First-principles data

compound  case  functional  remark  segregation energy at the most stable site, relative to an interstitial site in bulk TaN (negative = favourable) [eV]
oxygen atom occupying an interstitial hole at the (11-21) twin grain boundary in WC-type TaN  one solute atom per 0.66 nm²  DFT-PBEsol  not checked against measurements  -1.36